At the r²SCAN+rVV10//rev-vdW-DF2 level, the reaction Ir(hfac)(CO)2(g) + 7/4 O2(g) → Ir(s) + CF3CHO(g) + 3/2 CF2O(g) + 3/2 CO2(g) + 2 CO(g) (hfac: hexafluoroacetylacetonate) (remark: this method missed its lab check, putting depositions too far uphill) shows an electronic reaction energy of -4.91 eV, a reaction free energy with each gas at 1 bar (200 °C) of -7.63 eV, a reaction free energy with each gas at 1 bar (300 °C) of -8.15 eV and a reaction free energy with each gas at 1 bar (400 °C) of -8.67 eV. At the r²SCAN+rVV10//rev-vdW-DF2 level, the reaction 2 Ni(dmap)2(g) + 7 Al(CH3CH(CH2)CH3)3(g) → Ni2Al3(s) + 4 Al(CH3CH(CH2)CH3)2(dmap)(g) + 13 CH3C(CH2)CH3(g) + 13/2 H2(g) (dmap: 1-dimethylamino-2-propoxide) (remark: this method missed its lab check, putting depositions too far uphill) shows an electronic reaction energy of -1.25 eV, a reaction free energy with each gas at 1 bar (200 °C) of -12.98 eV, a reaction free energy with each gas at 1 bar (300 °C) of -15.05 eV and a reaction free energy with each gas at 1 bar (400 °C) of -17.14 eV. According to rev-vdW-DF2, the reaction Ti(N(CH3)2)3Cp(g) + N2H4(g) → TiN(s) + CpH(g) + HN(CH3)2(g) + 2 CH3NCH2(g) + 1/2 H2(g) + NH3(g) (remark: this method missed its lab check, putting depositions too far uphill) has an electronic reaction energy of -0.13 eV, a reaction free energy with each gas at 1 bar (200 °C) of -3.03 eV, a reaction free energy with each gas at 1 bar (300 °C) of -3.56 eV and a reaction free energy with each gas at 1 bar (400 °C) of -4.08 eV. At the rev-vdW-DF2 level, the formation of TiSi2(s) + 9 TiCl4(g) + 10 SiF4(g) + 6 H2(g) from 10 TiF4(g) + 12 SiHCl3(g) (remark: this method missed its lab check, putting depositions too far uphill) shows an electronic reaction energy of -10.74 eV, a reaction free energy with each gas at 1 bar (200 °C) of -11.00 eV, a reaction free energy with each gas at 1 bar (300 °C) of -11.04 eV and a reaction free energy with each gas at 1 bar (400 °C) of -11.11 eV. At the r²SCAN+rVV10//rev-vdW-DF2 level, the reaction 21/2 [AlH(CH3)2]2(g) + 9/4 [CuCl]4(g) → Cu9Al4(s) + 8 Al(CH3)3(g) + 9 Al(CH3)2Cl(g) + 21/2 H2(g) (remark: this method missed its lab check, putting depositions too far uphill) shows an electronic reaction energy of -8.37 eV, a reaction free energy with each gas at 1 bar (200 °C) of -18.92 eV, a reaction free energy with each gas at 1 bar (300 °C) of -20.95 eV and a reaction free energy with each gas at 1 bar (400 °C) of -22.97 eV. According to r²SCAN+rVV10//rev-vdW-DF2, the reaction MoF6(g) + 3/2 SiHCl3(g) + 3/2 H2(g) → Mo(s) + 3/2 SiF4(g) + 9/2 HCl(g) (remark: this method missed its lab check, putting depositions too far uphill) has an electronic reaction energy of -2.96 eV, a reaction free energy with each gas at 1 bar (200 °C) of -4.25 eV, a reaction free energy with each gas at 1 bar (300 °C) of -4.51 eV and a reaction free energy with each gas at 1 bar (400 °C) of -4.78 eV. At the r²SCAN+rVV10//rev-vdW-DF2 level, the conversion of MoI4(g) and 10/3 SiH3N(CH3)2(g) into MoSi2(s), 4/3 SiI3N(CH3)2(g), 2 CH3NCH2(g) and 6 H2(g) (remark: this method missed its lab check, putting depositions too far uphill) shows an electronic reaction energy of -0.39 eV, a reaction free energy with each gas at 1 bar (200 °C) of -3.41 eV, a reaction free energy with each gas at 1 bar (300 °C) of -3.94 eV and a reaction free energy with each gas at 1 bar (400 °C) of -4.47 eV. According to rev-vdW-DF2, the reaction Ti(CH3)2Cp2(g) + 3/2 SiH3Cl(g) → TiSi(s) + 16/7 CpH(g) + 1/2 SiHCl3(g) + 2 H2(g) + 4/7 CH4(g) (remark: this method missed its lab check, putting depositions too far uphill) has an electronic reaction energy of 0.43 eV, a reaction free energy with each gas at 1 bar (200 °C) of -1.44 eV, a reaction free energy with each gas at 1 bar (300 °C) of -1.80 eV and a reaction free energy with each gas at 1 bar (400 °C) of -2.15 eV. According to RPBE//rev-vdW-DF2, the reaction Cu(dmap)2(g) + 2 Al(CH3)3(g) → Cu(s) + 2 Al(dmap)(CH3)2(g) + 2 CH3(g) (dmap: 1-dimethylamino-2-propoxide) (remark: this method missed its lab check, putting depositions too far uphill) has an electronic reaction energy of -0.95 eV, a reaction free energy with each gas at 1 bar (200 °C) of -1.48 eV, a reaction free energy with each gas at 1 bar (300 °C) of -1.57 eV and a reaction free energy with each gas at 1 bar (400 °C) of -1.66 eV. At the r²SCAN+rVV10//rev-vdW-DF2 level, the reaction Pt(CH2CHCH2)2(g) + 2 CH3CH2I(g) + H2(g) → Pt(s) + 5 C2H4(g) + 2 HI(g) (remark: this method missed its lab check, putting depositions too far uphill) shows an electronic reaction energy of 1.94 eV, a reaction free energy with each gas at 1 bar (200 °C) of -0.58 eV, a reaction free energy with each gas at 1 bar (300 °C) of -1.04 eV and a reaction free energy with each gas at 1 bar (400 °C) of -1.50 eV. At the r²SCAN+rVV10//rev-vdW-DF2 level, the reaction Ni(dmap)2(g) → Ni(s) + Hdmap(g) + CH3N(CH3)CH2C(CH3)O(g) (Hdmap: 1-dimethylamino-2-propanol, dmap: 1-dimethylamino-2-propoxide) (remark: this method missed its lab check, putting depositions too far uphill) shows an electronic reaction energy of 0.37 eV, a reaction free energy with each gas at 1 bar (200 °C) of -0.90 eV, a reaction free energy with each gas at 1 bar (300 °C) of -1.14 eV and a reaction free energy with each gas at 1 bar (400 °C) of -1.38 eV.